crystal & system & method & remark & result \\
\hline
H/Ge(001)-(2×1) & reaction Ga(CH3)3(g) + H* → Ga(CH3)2* + CH4(g) (exchange with a surface group; the two bonds swap partners) at a surface Ge atom, lateral cell area of 2.56 nm² & transition-state theory on ωB97M-V//r2SCAN+rVV10 with a CCSD(T) cluster correction & not checked against measurements & decadic logarithm of the rate per available site in 1/s, from the gas phase over the barrier, at 1 Torr and 300 °C -5.1; decadic logarithm of the rate per available site in 1/s, from the gas phase over the barrier, at 1 Torr and 400 °C -4.2; decadic logarithm of the rate per available site in 1/s, from the gas phase over the barrier, at 1 Torr and 500 °C -3.5; log10 of the rate constant in s⁻¹ from the adsorbed state at 300 °C 2.1; log10 of the rate constant in s⁻¹ from the adsorbed state at 400 °C 3.5; log10 of the rate constant in s⁻¹ from the adsorbed state at 500 °C 4.6 \\
H:Si(100)-2×1 with both atoms of every dimer singly terminated & reaction Si-H* + AlMeCl2 → Si-AlCl2* + CH4 (ligand exchange on a hydrogen-ended surface), lateral cell size 1.18 nm² & transition-state theory on r2SCAN+rVV10 & not checked against measurements & decadic logarithm of the rate of passage over the barrier (s⁻¹ per empty site) starting from gas at 1 Torr and 100 °C -7.9; decadic logarithm of the rate of passage over the barrier (s⁻¹ per empty site) starting from gas at 1 Torr and 200 °C -6.0; decadic logarithm of the rate of passage over the barrier (s⁻¹ per empty site) starting from gas at 1 Torr and 300 °C -4.7; decadic logarithm of the rate of passage over the barrier (s⁻¹ per empty site) starting from gas at 1 Torr and 400 °C -3.8; log10 of the rate constant (s⁻¹) for reaction from the adsorbed state at 100 °C -4.7; log10 of the rate constant (s⁻¹) for reaction from the adsorbed state at 200 °C -1.1 \\
α-cristobalite SiO2(101) surface with a single-silanol density of 4.9 nm⁻² & reaction O-Si(OEt)3* + O3 → O-Si(OEt)2(OCHMe-OOOH)* (oxidant's insertion; following O-H* + Si(OEt)4 → O-Si(OEt)3* + EtOH; the grafted Si is bonded to one O of the surface), lateral cell area of 1.63 nm² & transition-state theory on rev-vdW-DF2//r2SCAN+rVV10 & not checked against measurements; one determinant describes ozone poorly & decadic logarithm of the rate per available site in 1/s, from the gas phase over the barrier, at 1 Torr and 100 °C -0.2; decadic logarithm of the rate per available site in 1/s, from the gas phase over the barrier, at 1 Torr and 200 °C 0.3; decadic logarithm of the rate per available site in 1/s, from the gas phase over the barrier, at 1 Torr and 300 °C 0.7; decadic logarithm of the rate per available site in 1/s, from the gas phase over the barrier, at 1 Torr and 400 °C 1.1; log10 of the rate constant in s⁻¹ from the adsorbed state at 100 °C 6.2; log10 of the rate constant in s⁻¹ from the adsorbed state at 200 °C 7.4 \\
diamond(100)-(2×1), with one H on each dimer atom & etch step (*C)2(*CH)CH + HF(g) → (*C)2(*CH)CF + H2(g) (HF replacing H), 1.01 nm² cell & transition-state theory on HSE06-D3(BJ)//r2SCAN+rVV10 with a ωB97M-V cluster correction & r2SCAN+rVV10 missed its lab check on barriers & log base 10 of the number of barrier crossings per second per open site from the gas at 25 °C and 1 Torr -62.6; log base 10 of the number of barrier crossings per second per open site from the gas at 250 °C and 1 Torr -34.1; log base 10 of the number of barrier crossings per second per open site from the gas at 600 °C and 1 Torr -18.7; log10 of the rate constant in s⁻¹ for reaction from the adsorbed state at 25 °C -56.3 \\
Si0.5Ge0.5(100), with OH on each dimer's Si and H on its Ge, on alternate sides of the row & etch step (*GeH)(*Si)2Si(OH) + HF(g) → (*GeH)(*Si)SiF(OH) + *SiH (HF breaking the Si-Si back bond), at a site where one Si atom starts bonded to O at 1.66, Si at 2.35, Si at 2.37, Ge at 2.47 Å, 1.22 nm² cell & transition-state theory on ωB97M-V//r2SCAN+rVV10 & r2SCAN+rVV10 missed its lab check on barriers; one random arrangement of the alloy & log10 of the rate in s⁻¹ at which a free site reacts over the barrier with the gas at 1 Torr, 250 °C -8.2; log10 of the rate in s⁻¹ at which a free site reacts over the barrier with the gas at 1 Torr, 600 °C -3.7; log10 of the rate constant (s⁻¹) from the adsorbed state at 25 °C -16.7; log10 of the rate constant (s⁻¹) from the adsorbed state at 250 °C -4.1; log10 of the rate constant (s⁻¹) from the adsorbed state at 600 °C 2.7 \\
β-Si3N4(0001) with 6.0 F and 6.0 NH per nm² & etch step (*N)SiF3 + HF(g) → *NH + SiF4(g) (HF breaking the last Si-N back bond; once the site has reacted with 2 HF), 1.50 nm² cell & transition-state theory on RPBE//r2SCAN+rVV10 & r2SCAN+rVV10 missed its lab check on barriers & log base 10 of the number of barrier crossings per second per open site from the gas at 25 °C and 1 Torr -16.4; log base 10 of the number of barrier crossings per second per open site from the gas at 250 °C and 1 Torr -8.4; log base 10 of the number of barrier crossings per second per open site from the gas at 600 °C and 1 Torr -4.1 \\